When the (010) facet of Ti5In (space group Amm2) (t_film = 5.9 Å) is calculated with LDA (remark: doubtful: the cells may differ in a second way, such as a distortion that only some of them made, so their differences needn't come from the stated change), the electron work function is 3.9 eV. We ran BEEF-vdW on the (10-10) facet of Co5Ni (space group P-62m) (t_film = 14.8 Å) and found that its mean density of states in a window of roughly ±0.2 eV centred on EF is 0.974 states/eV per atom, its spin polarisation near the Fermi level is -71.27 % and its maximum local spin moment is 1.892 μ_B. When a Pd_{Cu} center in Cu2MnSiSe4 (space group Pmn2_1) (1 out of 8) is calculated with r²SCANh, the calculated energy separation between the highest filled and lowest empty states is 0.774 eV, the net spin magnetisation per cell is 19 μ_B and the maximum local spin moment is 4.507 μ_B. We ran PBEsol on Si3CO8 (space group C2) and found that its volume is 14 Å^3/atom. When Sc7SnO12 (space group C2) (two widely spaced dopants) is calculated with MACE-MPA-0 (machine-learned potential), the energy change ΔE on forming the pair from isolated defects is 0.633 eV. We ran r²SCAN+D3(BJ)-ATM on a neutral In_{Te} center in InGa3TeSe3 (space group P3m1) (32-atom supercell, referenced to the pure elements) (remark: doubtful) and found that its E_form is 2.5 eV. When a neutral Vac_{Ir} center in VWIr2 (space group P4/mmm) (32 atoms per supercell) is calculated with PBEsol, the mean density of states in a window of roughly ±0.4 eV centred on EF is 0.809 states/eV per atom. When the (110) surface of Ti2Cr2C3 (space group C2/m) (11.3 Å film) is calculated with LDA, the mean density of states in a window of roughly ±0.2 eV centred on EF is 0.690 states/eV per atom. We ran r2SCAN on the (11-20) facet of CdCo2F6 (space group P-31m) (t_film = 10.3 Å) and found that its magnetic moment is 0.7 μB/atom. We ran HSE06 on the (110) facet of Hf3Mn2Pd (space group P4/mmm) (t_film = 9.0 Å) and found that its calculated Eg is 0.0 eV. When an I_{Te} center in CoTeBr (space group Cm) (1 out of 12) is calculated with r²SCAN+rVV10, the net spin magnetisation per cell is 5 μ_B and the maximum local spin moment is 2.240 μ_B. When a neutral V_{Co} center (next to 12 Co) in TaCo7 (space group Fm-3m) (Ta-rich limit, 32-atom supercell) is calculated with r2SCAN, the E_form is 1.9 eV.